Computed values

Calculations on ordered Sc-for-Al substitution (1 per 2 Al sites) in AlN in P63mc (wurtzite-type, uncharged AlScN2 cell with P3m1 symmetry, Sc ordered into full (0001) monolayers, shear plane (10-10), shear direction [-12-10], stress-free in all other components) with RPBE yield a true shear stress (at 1.4% shear strain) of 1.02 GPa, a true shear stress (at 3.5% shear strain) of 2.51 GPa, a true shear stress (at 7% shear strain) of 4.76 GPa, a true shear stress (at 10.5% shear strain) of 6.55 GPa, a true shear stress (at 14% shear strain) of 7.74 GPa and a true shear stress (at 17.5% shear strain) of 8.21 GPa. With rev-vdW-DF2, we obtain for substitutional Ga at a top-layer Al site of the Al-terminated RuAl(100) surface (remark: this method missed its lab check on pure metals) a substitution energy (Ga taken from gaseous GaH3 minus 3/2 H2, Al returned to solid Al) of -1.12 eV and a segregation energy (from the like site 5.8 Å deep, negative if this site is favored) of -0.36 eV. With ωB97M-V//ωB97X-D3(BJ), we obtain for the gas-phase dissociation Rh(hfac)(CO)2⁺ → Rh(CO)2⁺ + hfac (hfac: hexafluoroacetylacetonato) (remark: not checked against measurements; a ground state's spin is unsure) a dissociation energy at 0 K of 3.34 eV. With r2SCAN+rVV10//rev-vdW-DF2, we obtain for CpH adsorbed on Mo/Si-terminated tetragonal MoSi2(110) (remark: the same calculation in rev-vdW-DF2 missed its lab check on binding energies) a harmonic free energy of adsorption at 10 Pa (200 °C) of -0.50 eV, a harmonic free energy of adsorption at 10 Pa (300 °C) of -0.21 eV and a harmonic free energy of adsorption at 10 Pa (400 °C) of 0.08 eV. Calculations on the Si–C bond-breaking reaction between H2O and the organosilicate low-k model compound Si(OSiH3)(OH)2-CH3 in the aqueous phase (3 further explicit waters, in pure water, a second alternative to the lowest path found, dissociative path) with PBE0-D3(BJ)/SMD//B3LYP-D4 (remark: this method missed its lab check; rough, as a constrained structure stands in for a saddle) yield a Gibbs energy barrier at 25 °C (largest rise from the reactants or any minimum reached first) of 197.3 kJ/mol. Calculations on Ru-site Ga at the (111) ISF in Ru in Fm-3m (relative to the bulk site) with r2SCAN (VASP) (remark: not checked against measurements; the reference site may not be converged) yield a site energy (1.1 Å from the fault's middle, in hexagonal stacking) of 0.398 eV, a site energy (3.2 Å from the fault's middle, in cubic stacking) of 0.110 eV, a site energy (5.4 Å from the fault's middle, in cubic stacking) of -0.073 eV and a site energy (9.8 Å from the fault's middle, in cubic stacking) of -0.038 eV. With PBEsol on HSE06 geometries, we obtain for an N vacancy (charge -1; 5.8 Å into the amorphous Si3N4 from the interface; nearest its centre are Si at 1.1 Å, Si at 1.7 Å and Si at 1.8 Å) in a stack of SiO2 on Si3N4 (remark: atoms' shifts narrowly missed their lab check; one small model of the interface) an initial-state N 1s binding-energy shift caused by the defect (one atom 2.7 Å from the defect's centre, the 2nd highest in value of 3 sorts there) of -0.30 eV, an initial-state N 1s binding-energy shift caused by the defect (one atom 2.7 Å from the defect's centre, the highest in value of 3 sorts there) of -0.22 eV, an initial-state N 1s binding-energy shift caused by the defect (one atom 2.8 Å from the defect's centre) of -0.19 eV, an initial-state Si 2p binding-energy shift caused by the defect (one atom 2.9 Å from the defect's centre) of -0.60 eV, an initial-state N 1s binding-energy shift caused by the defect (one atom 3.0 Å from the defect's centre) of -0.50 eV and an initial-state Si 2p binding-energy shift caused by the defect (one atom 3.2 Å from the defect's centre) of -0.44 eV. With r2SCAN, we obtain for a lithium interstitial (Li_i) in LiAl in Fd-3m (remark: not checked against measurements) a migration volume of 1.8 Å³, a Vineyard attempt frequency of 2.8 THz and a magnitude of the saddle's imaginary frequency of 1.9 THz. Calculations on a Ga atom (bonded to 4 O; 3.05 Å from the defect) at interstitial H (charge -1; as a hydroxyl; nearest metals Ga at 2.5 Å, Ga at 2.6 Å, In at 2.8 Å, Ga at 3.1 Å and Ga at 3.1 Å) in amorphous In-Ga-Zn oxide (In:Ga:Zn = 2:1:1) with r2SCAN (remark: not checked against measurements; a learned potential made the glass; it may ionize in a larger cell; metals trap two of the electrons, and in HSE06 such forms are almost never as stable as charge +1; includes a lasting rearrangement of the glass; without the cell's charged background, about 0.2 eV higher per unit of positive charge; with the core hole its sign may differ) yield an initial-state Ga 1s binding-energy shift (relative to its element's mean in the defect-free film) of 0.04 eV and an initial-state Ga 1s binding-energy shift (relative to the same atom without the defect) of -0.03 eV. With PBEsol, we obtain for rutile TiO2 with 1 Ga for Ti and 1 interstitial Li in 8 formula units (lowest arrangement found, stress-free, space group P-1, the ideal rutile cell's axes a ≤ b) (remark: the same calculation in r2SCAN+rVV10 missed its lab check; undoped rutile TiO2 comes out much too soft) a soft-mode frequency along a of 20 cm-1, a soft-mode frequency along b of 20 cm-1, a soft-mode frequency along c of 112 cm-1, a soft-mode share of the ionic permittivity along a of 0.74, a soft-mode share of the ionic permittivity along b of 0.60 and a soft-mode share of the ionic permittivity along c of 0.36. With ωB97M-V//ωB97X-D3(BJ), we obtain for loss of Br⁺ from gas-phase HfCl2Br2⁺ leaving neutral HfCl2Br (remark: not checked against measurements) a dissociation energy at 0 K of 5.61 eV. Calculations on a single Pt adatom on hydroxylated α-Al2O3(0001), with 15.3 bridging OH per nm² (not reacted with the substrate) with rev-vdW-DF2 (remark: the same calculation in r2SCAN+rVV10 missed its lab check; the program warned about an electronic state) yield a binding energy against the free atom (positive if bound) of 2.03 eV.